Sc6Ir5Pt intermetallic in Cmmm, No. 65 | HISS | theoretical energy band gap: 0.00 eV
ZrAgZn2 intermetallic in Fm-3m, No. 225, (110) slab, 11.3 Å film | DFT-PBEsol | electronic DOS in a window of about ±0.2 eV centered on the Fermi energy: 0.553 states/eV per atom
K2BaThS4 in P2/m, neutral Kr interstitial, 32-atom cell, from the pure elements | DFT-r2SCAN | ΔEf: 1.96 eV
cadmium mercury zinc sulfide (CdHg2ZnS4) in P3m1, No. 156, (11-20) slab, 6.1 Å film | HSEsol | CBM depth below vacuum: 4.06 eV
Sn2HgBi2 intermetallic in P-1, No. 2, (001) slab, 23.0 Å film | HSE12 | work function Φ: 4.20 eV
RuSeTe in P2_1/c, No. 14, (010) slab, 12.3 Å film | MGGAC | CBM depth below vacuum: 4.57 eV
tetragonal BTO, Mg at the Ti position (MgTi), 12.5% Mg | AK13 | total spin moment per cell: 2.001 μB | highest spin magnetic moment among all atomic sites: 0.230 μB
platinum boride (Pt3B2) in R-3c, No. 167, (10-10) slab, 5.1 Å film | MGGAC | work function Φ: 4.85 eV
M-type LuTaO4 in C2/c, Te substituting for Ta, 1 in 4 | r²SCAN+rVV10 (remark: doubtful: it includes the strain energy of another functional's geometry) | substitution energy: 8.04 eV
NbCo2Te3 in P21/m, neutral Co interstitial, 24-atom cell | rVV10 | electronic DOS in a window of about ±0.4 eV centered on the Fermi energy: 0.827 states/eV per atom | electron spin polarization in an energy window around EF: -39.54 % | total spin moment per cell: 9.454 μB | highest spin magnetic moment among all atomic sites: 1.706 μB
In3GaP2Sb2 in Amm2, No. 38 | DFT-r2SCAN | theoretical energy band gap: 0.00 eV
nickel boride (Ni3B2) in C2/m, No. 12 | DFT-r2SCAN | electronic DOS in a window of about ±0.4 eV centered on the Fermi energy: 0.430 states/eV per atom
zinc silicate (Zn2SiO4) in I-42d, No. 122, Ca at the Zn position (CaZn), 1 in 8 | DFT-PBEsol | theoretical largest Eg near the Fermi energy: 2.808 eV | theoretical HOMO-LUMO energy gap ΔEHL: 2.808 eV [experiment: undoped Zn2SiO4 (willemite, R-3): band gap 5.4 eV]
TaV2 in P63/mmc, neutral Ta vacancy, 36-atom cell, Ta-rich | DFT (LDA) (remark: doubtful: it includes the strain energy of another functional's geometry) | ΔEf: 6.16 eV
lanthanum palladium oxide (LaPd2O4) in I4_1/a, No. 88, neutral La-site vacancy (VLa), 28-atom cell | vdW-DF-C09 | electronic DOS in a window of about ±0.4 eV centered on the Fermi energy: 0.738 states/eV per atom
MnPdNi4 in F-43m | r²SCAN-L | electronic DOS in a window of about ±0.4 eV centered on the Fermi energy: 1.253 states/eV per atom | electron spin polarization in an energy window around EF: -46.48 % | highest spin magnetic moment among all atomic sites: 3.800 μB
ZrTi3Pd12 in P4/mmm, neutral Ti vacancy (site 1 of 2), 32-atom cell | DFT-HSE06 | electronic DOS in a window of about ±0.4 eV centered on the Fermi energy: 0.225 states/eV per atom
Na2Li2V4Se5S3 in Cm, No. 8 | DFT-r2SCAN | mean atomic volume: 17.0 Å^3/atom
Nb11W intermetallic in Immm, No. 71, neutral Nb-site vacancy (VNb) (site 3 of 5), 36-atom cell, Nb-rich | DFT-r2SCAN | ΔEf: 3.45 eV
L12 TiPt3 in Pm-3m, Fe substituting for Pt, 1 in 24 | DFT-HSE06 (remark: doubtful: it includes the strain energy of another functional's geometry) | substitution energy: 0.81 eV
FrLiPo in P4/nmm, No. 129 | PET-MAD-S 1.6 (machine-learned potential) | Hill shear modulus: 6.22 GPa | Young's modulus (Voigt–Reuss–Hill average): 15.88 GPa | C11: 23.33 GPa | C12: 5.93 GPa | C13: 8.52 GPa | C33: 15.32 GPa
SrCaMg4Ag8 in P4/mmm | DFT-PBEsol | theoretical energy band gap: 0.00 eV
InSbGeTe4 in R3m, No. 160, sheet, 1 layer | DFT (LDA) (remark: doubtful) | CBM depth below vacuum: 4.60 eV
scandium hafnium nitride (Sc5HfN6) in C2/m, No. 12 | DFT-r2SCAN | mean atomic volume: 11.4 Å^3/atom